{"compound": "trigonal S1 Sn1 Te1", "space_group": "P3m1", "system": "arsenic at the sulfur position (site 1 of 2), 1 out of 8", "method": "rev-vdW-DF2", "DOS near E_F (about ±0.4 eV) [states/eV per atom]": 0.411}
{"compound": "Ti4C3", "space_group": "R-3m", "system": "Cd substituting for Ti (site 2 of 2), 1 in 16", "method": "GGA-PBEsol", "DOS near E_F (about ±0.4 eV) [states/eV per atom]": 0.576}
{"compound": "Ti3CN2", "space_group": "Immm", "system": "neutral Ti vacancy (site 2 of 2), 30-atom cell", "method": "GGA-PBEsol", "DOS near E_F (about ±0.4 eV) [states/eV per atom]": 0.266}
{"compound": "monoclinic Ga4 In2 P1 Sb5", "space_group": "Pm", "method": "r2SCAN+SOC", "DOS near E_F (about ±0.4 eV) [states/eV per atom]": 0.055}
{"compound": "orthorhombic Ge4 Ni4 Pd3 Si1", "space_group": "Fmm2", "system": "indium at the palladium position (site 1 of 2), 1 out of 6", "method": "SCAN", "DOS near E_F (about ±0.4 eV) [states/eV per atom]": 0.452}
{"compound": "orthorhombic Mo1 Re1 S2 Te2", "space_group": "Imm2", "system": "bismuth at the tellurium position (next to 2 Mo and 1 Re), 12.5% Bi doping", "method": "r²SCAN", "remark": "doubtful: the average over energy may be far from the value at the Fermi level itself, and can even change the other way", "DOS near E_F (about ±0.4 eV) [states/eV per atom]": 0.322}
{"compound": "orthorhombic Hg1 Ir1 O3", "space_group": "Cmcm", "method": "LDA", "remark": "doubtful", "DOS near E_F (about ±0.4 eV) [states/eV per atom]": 0.626}
{"compound": "HfZrTi2N4", "space_group": "I4/mmm", "system": "Pb substituting for Hf, 1 in 4", "method": "WC", "DOS near E_F (about ±0.4 eV) [states/eV per atom]": 0.391}
{"compound": "monoclinic Ni1 Pt3 Zn2", "space_group": "C2/m", "method": "GGA-PBE", "DOS near E_F (about ±0.4 eV) [states/eV per atom]": 0.665, "spin polarization near the Fermi level [%]": -27.82, "maximum local spin moment [μ_B]": 0.524, "energy relative to the composition-weighted average of PtZn and PtNi in their P4/mmm forms [meV atom⁻¹]": 4.581}
{"compound": "trigonal C1 Ge1 Si2", "space_group": "P3m1", "method": "GGA-PBEsol", "DOS near E_F (about ±0.4 eV) [states/eV per atom]": 0.231}
{"compound": "C15 HfW2", "space_group": "Fd-3m", "system": "Y substituting for Hf, 1 in 8", "method": "GGA-PBE", "DOS near E_F (about ±0.4 eV) [states/eV per atom]": 0.520}
{"compound": "monoclinic Au1 Pt3", "space_group": "C2/c", "system": "neutral antisite platinum on the gold sublattice, 32-atom supercell", "method": "GGA-PBEsol", "DOS near E_F (about ±0.4 eV) [states/eV per atom]": 1.186}
{"compound": "Co3Ni2Si10", "space_group": "P-1", "system": "Mn substituting for Ni, 1 in 4", "method": "LDA", "DOS near E_F (about ±0.4 eV) [states/eV per atom]": 0.327}
{"compound": "PdCuSi2Ge2", "space_group": "R3m", "system": "Ga substituting for Si (10-fold site), 1 in 8", "method": "GGA-PBE", "DOS near E_F (about ±0.4 eV) [states/eV per atom]": 0.344}
{"compound": "orthorhombic Al2 Ga2 N3 P1", "space_group": "Pmm2", "system": "neutral vacancy on the nitrogen sublattice (site 2 of 3), 32-atom supercell", "method": "LDA", "DOS near E_F (about ±0.4 eV) [states/eV per atom]": 0.110}
{"compound": "Zr₂AlC MAX phase", "system": "neutral antisite zirconium on the aluminum sublattice, 32-atom supercell", "method": "GGA-PBEsol", "DOS near E_F (about ±0.4 eV) [states/eV per atom]": 0.482}
{"compound": "Ta3Nb2N5", "space_group": "Amm2", "system": "S substituting for N (site 2 of 5), 20% S", "method": "GGA-PBEsol", "DOS near E_F (about ±0.4 eV) [states/eV per atom]": 0.235}
{"compound": "LaPd2Ge2", "space_group": "I4/mmm", "system": "Zr substituting for La, 1 in 5", "method": "GGA-PBE", "DOS near E_F (about ±0.4 eV) [states/eV per atom]": 0.564}
{"compound": "TaSSe", "space_group": "P63mc", "system": "neutral S vacancy, 24-atom cell", "method": "LDA", "DOS near E_F (about ±0.4 eV) [states/eV per atom]": 0.509}
{"compound": "NbWO4", "space_group": "P-421m", "method": "r²SCAN", "DOS near E_F (about ±0.4 eV) [states/eV per atom]": 0.341}
{"compound": "AuIn2", "space_group": "Fm-3m", "system": "Ag substituting for Au, 25% Ag", "method": "AM05+SOC", "DOS near E_F (about ±0.4 eV) [states/eV per atom]": 0.335}
{"compound": "fluorite-type PtAl2", "space_group": "Fm-3m", "system": "neutral Pt vacancy, 48-atom cell", "method": "GGA-PBE", "DOS near E_F (about ±0.4 eV) [states/eV per atom]": 0.379}
{"compound": "rhombohedral C1 Hf2 N1", "space_group": "R-3m", "system": "titanium at the hafnium position, 7.14% Ti doping", "method": "GGA-PBEsol", "DOS near E_F (about ±0.4 eV) [states/eV per atom]": 0.233}
{"compound": "WTiTe4", "space_group": "P-6m2", "method": "LDA", "DOS near E_F (about ±0.4 eV) [states/eV per atom]": 0.446}